Calculated properties

| compound | symmetry | method | excess enthalpy over a mechanical mixture of Fd$\bar{3}$m CsVN$_2$ and Fd$\bar{3}$m KVN$_2$ [meV per atom] |
|---|---|---|---|
| Cs$_3$KN$_8$V$_4$ | P$\bar{4}$m2 | r²SCAN | -2.186 |